Calculated properties

Within HSE06, CuMgO7P2 (P-1) is found to have a theoretical smallest direct band-gap energy E_g,dir of 4.24 eV.